DFT results

tetragonal SnHgCu2Te4 (I-4, tetragonal) by r2SCAN+rVV10 => modulus of elasticity in shear 20 GPa, Young's modulus 54 GPa
tetragonal Cu2CaSi2 (I4/mmm, tetragonal) by DFT (r2SCAN) => bulk modulus 101 GPa; vs lab value: bulk modulus 93 GPa